Simulation summary

Within DFT-r2SCAN, Al₆BAs₇ [R3m, no. 160] (constrained to the Al₆BP₇ lattice) is found to have an average nearest-neighbor distance of 2.290 Å and an avg. 1NN shell distance (As site) of 2.322 Å.

Within DFT (LDA), FeCo₂Ni [I4̄m2, no. 119] is found to have a lowest zone-centre optic mode frequency (negative when imaginary) of 215.0 cm⁻¹.